gas-phase dissociative electron attachment e⁻ + InMe3(C2H4) → InMe2(C2H4) + CH3⁻ / ωB97M-V//ωB97X-D3(BJ) (remark: not checked against measurements) / thermodynamic threshold energy at 0 K: 2.68 eV
non-resonant production of the Ga⁺/S⁻ ion pair by electron impact on gaseous GaS / PBE0-D3(BJ)//ωB97X-D3(BJ) (remark: not checked against measurements) / thermodynamic threshold energy at 0 K: 7.58 eV
electron-impact ion-pair formation from gas-phase Rh(CO)₂(NO) producing Rh(CO)(NO)⁻ and CO⁺ / B2GP-PLYP-D3(BJ)//ωB97X-D3(BJ) (remark: not checked against measurements) / thermodynamic threshold energy at 0 K: 14.64 eV
gas-phase dissociative electron attachment e⁻ + Ge(hmds) → Ge⁻ + hmds, hmds: bis(trimethylsilyl)amido / B2GP-PLYP-D3(BJ)//ωB97X-D3(BJ) (remark: not checked against measurements) / thermodynamic threshold energy at 0 K: 2.78 eV
dissociative electron ionisation of an isolated MoOCl₄ molecule into MoCl₄⁺, atomic oxygen and 2 outgoing electrons / CCSD(T)//ωB97X-D3(BJ) (remark: not checked against measurements; some of this molecule's thresholds have a large triples correction) / thermodynamic threshold energy at 0 K: 13.63 eV
dissociative electron ionisation of an isolated TaOCl molecule into TaCl⁺, atomic oxygen and 2 outgoing electrons / B2GP-PLYP-D3(BJ)//ωB97X-D3(BJ) (remark: not checked against measurements; a ground state's spin is unsure; lacks the spin-orbit correction) / thermodynamic threshold energy at 0 K: 15.48 eV
reaction WHCl₃(g) + e⁻ → WCl₃(g) + H⁻(g) / CCSD(T)//ωB97X-D3(BJ) (remark: not checked against measurements) / thermodynamic threshold energy at 0 K: 2.08 eV
the gas-phase dissociative electron attachment e⁻ + MoOBr4 → MoBr4⁻ + O / B2GP-PLYP-D3(BJ)//ωB97X-D3(BJ) (remark: not checked against measurements) / thermodynamic threshold energy at 0 K: 2.32 eV
the gas-phase dissociative electron attachment e⁻ + CFBr2I → CFBr2⁻ + I / ωB97M-V//ωB97X-D3(BJ) (remark: not checked against measurements) / thermodynamic threshold energy at 0 K: -0.52 eV
the gas-phase dissociative ionization e⁻ + AlPhCl → AlPh + Cl⁺ + 2 e⁻ / ωB97M-V//ωB97X-D3(BJ) (remark: not checked against measurements) / thermodynamic threshold energy at 0 K: 16.48 eV
dissociative ionization of gaseous CrO₂Br₂ into CrOBr₂ + O⁺ + 2 e⁻ by electron impact / PBE0-D3(BJ)//ωB97X-D3(BJ) (remark: not checked against measurements; the double hybrid and the other functionals disagree) / thermodynamic threshold energy at 0 K: 17.43 eV
gas-phase dissociative ionization e⁻ + MoCl5(SMe) → MoCl5⁺ + SMe + 2 e⁻ / PBE0-D3(BJ)//ωB97X-D3(BJ) (remark: not checked against measurements) / thermodynamic threshold energy at 0 K: 10.02 eV
gas-phase fragmentation of TeO₂(OH)₂ into separated TeO₂(OH)⁺ (isomerized) and OH⁻ ions by inelastic electron scattering / PBE0-D3(BJ)//ωB97X-D3(BJ) (remark: not checked against measurements) / thermodynamic threshold energy at 0 K: 10.37 eV
the gas-phase dissociative electron attachment e⁻ + TeCl(OiPr) → TeCl⁻ + OiPr / r2SCAN-D4//ωB97X-D3(BJ) (remark: not checked against measurements) / thermodynamic threshold energy at 0 K: -0.08 eV
gas-phase ion-pair formation e⁻ + FeCp(SiH3)(CO)2 → FeCp(CO)2⁺ + SiH3⁻ + e⁻ / ωB97M-V//ωB97X-D3(BJ) (remark: not checked against measurements; the double hybrid and the other functionals disagree) / thermodynamic threshold energy at 0 K: 7.87 eV
O-loss channel forming Hf(OH)⁻ in DEA to gaseous HfO(OH) / CCSD(T)//ωB97X-D3(BJ) (remark: not checked against measurements) / thermodynamic threshold energy at 0 K: 7.34 eV